Compound	Symmetry	System	Functional	Remark	Result
CrNbCN	P4/mmm	neutral C vacancy, 32-atom cell	GGA-PBEsol	-	average DOS within approximately ±0.4 eV of the Fermi level 0.464 states/eV per atom; total spin moment m$_{s}$ of the cell 0.000 Bohr magnetons; maximum local spin moment 2.133 Bohr magnetons
VS$_{2}$	Cmcm	-	rVV10	-	average DOS within approximately ±0.4 eV of the Fermi level 0.480 states/eV per atom; spin polarization ratio near the Fermi energy -36.50 %; maximum local spin moment 0.759 Bohr magnetons
MgAgCl3	R-3	(11-20) surface, 13.0 Å film	HSE	-	surface energy γ 0.17 J m⁻²
Ti4GaC2S	P-6m2	-	HSE	-	theoretical band gap 0.00 eV
elpasolite Cs$_{2}$NaYCl$_{6}$	-	S replacing Cl (S$_{\mathrm{Cl}}$), 1 in 24	HSE06+SOC	-	theoretical width of the largest electronic gap close to E$_{F}$ 3.475 eV; theoretical ε(lowest unoccupied) − ε(highest occupied) 1.864 eV; total spin moment m$_{s}$ of the cell 0.998 Bohr magnetons; maximum local spin moment 0.511 Bohr magnetons; magnitude of the largest atomic orbital magnetic moment 0.016 Bohr magnetons
Sr$_{2}$LaAg$_{6}$	-	slab model of the (10-10) surface, about 14 Å thick ({11-20} on the underlying hexagonal axes), with Cu for the outermost Ag	r²SCAN	-	WF 3.02 eV
Cu$_{4}$TiSiSe$_{2}$Te$_{4}$	Cm	-	MACE-MPA-0 (machine-learned potential)	-	Voigt–Reuss–Hill shear modulus 11.96 GPa; E$_{Hill}$ 32.60 GPa; maximum zone-centre phonon frequency ω$_{max}$ of the modelled cell 309.4 cm-1; polycrystalline Poisson's ratio ν (Hill average) 0.363; longitudinal acoustic velocity (polycrystalline average) 3.148 km/s; transverse elastic wave velocity in the polycrystal 1.458 km/s
Sn$_{3}$S$_{4}$Se$_{2}$	C2/m	-	SevenNet-l3i5+D3(BJ) (machine-learned potential)	without LO-TO splitting	highest-frequency Γ mode without LO–TO splitting 313 cm-1
(0001) WNi$_{3}$ surface	P6$_{3}$/mmc	4.2 Å film	LDA	doubtful: it includes the strain energy of another functional's geometry	surface energy γ 2.87 J m⁻²
Ti$_{3}$Cu$_{4}$Si$_{2}$	P-62m	neutral Ti vacancy (V$_{\mathrm{Ti}}$), 27-atom cell	vdW-DF2	-	average DOS within approximately ±0.4 eV of the Fermi level 0.611 states/eV per atom
(1 1 0) Mg$_{4}$La$_{2}$AuAg surface	Amm2	9.9 Å film	HSE	-	WF 3.41 eV
CdHgS2	Pmc21	As substituting for S (site 2 of 2), 1 in 16	HSE	doubtful: it includes the strain energy of another functional's geometry	ΔE$_{sub}$ 2.29 eV
(1 1 0) K$_{3}$BiO$_{4}$ surface	P-1	7.6 Å film	HSE	-	ionisation energy 5.26 eV
Hf$_{6}$NO	P-31c	-	r²SCAN	-	average DOS within approximately ±0.4 eV of the Fermi level 0.480 states/eV per atom
cubic CsK$_{2}$Sb	-	Se replacing Sb (Se$_{\mathrm{Sb}}$), 1 in 8	SOGGA	doubtful	ΔE$_{sub}$ -0.49 eV
CaMg$_{2}$Au$_{2}$	I4/mmm	Cd replacing Ca (Cd$_{\mathrm{Ca}}$), 1 in 5	HSE	-	ΔE$_{sub}$ 1.56 eV